First-principles data

Q: What does r2SCAN give for CuBC4N4 [P-43m, No. 215]?
A: The energy of formation is 0.21 eV/atom.

Q: What does HSE06 give for ordered KHg0.5Zn1.5F6 [C2/m, No. 12]?
A: The theoretical band gap is 0.00 eV.

Q: What does r²SCAN+rVV10 give for Ba2NpS4 [Pbam, No. 55]?
A: The energy above hull is 26 meV/atom, the cohesive energy is 5.32 eV/atom, the density is 5.19 g/cm³ and the formation energy with spin-orbit coupling is -2.236 eV/atom.

Task: estimate the r2SCAN result for Ag3Te [I4/mmm, No. 139].
Answer: nearest neighbours (Ag–Ag) 2.87 Å and nearest neighbours (Ag–Te) 2.95 Å

Q: What does r2SCAN give for AgZrVO5 [C2/c, No. 15]?
A: The electron mass (at 17° from the normal to the bc plane) is 0.97 m_e, the electron mass (along b) is 1.3 m_e and the electron mass (at 17° from c) is 3.0 m_e.

Q: What does r2SCAN give for Ca4MgB3N6 [Im-3m, No. 229]?
A: The colour CIELAB (L*) is 33, the colour CIELAB (a*) is -6, the colour CIELAB (b*) is -11 and the colour CIELAB (C*) is 12.

Task: estimate the r2SCAN result for Bi2GaTaO7 [Imma, No. 74].
Answer: electrons per atom (filled shells, Bi 6s) 1.8, band centre from the valence band top (filled shells, Bi 6s) -8.45 eV, electrons per atom (filled shells, Bi 6p) 1.2, band centre from the valence band top (filled shells, Bi 6p) -4.18 eV, electrons per atom (filled shells, Ga 4s) 0.5 and band centre from the valence band top (filled shells, Ga 4s) -5.67 eV

Task: estimate the r²SCAN+rVV10 result for Sn7F16 [C2/c].
Answer: nearest neighbours (Sn–F) 1.97 Å